DFT results

Al<sub>7</sub>Zr<sub>4</sub>B (P-6m2, hexagonal)
functional: DFT (r2SCAN)
enthalpy of formation: -0.41 eV/atom

Ga<sub>3</sub>CuAs<sub>2</sub>Te<sub>2</sub> (P-4m2, tetragonal), +1% biaxial strain in the (110) plane, other dimensions held
functional: evGW0@r²SCAN
theoretical smallest direct gap: 0.578 eV